r²SCAN run on V on Ru's site in amorphous Ru46W28N26, mean over sites (remark: not checked against measurements; a learned potential made the glass; other atoms move most in some hops; some hops don't start from their lowest state; only 2 sites gave a value; sites were chosen for an easy hop of the host's atom) finished: barrier to jump into a neighbouring Ru vacancy = 0.29 eV